DFT results

Calculations on cubic Ba2YNbO6 (Fm-3m) (+0.8% equibiaxial strain in (001)) with r2SCAN (remark: doubtful) yield an electron effective mass of 0.72 m_e.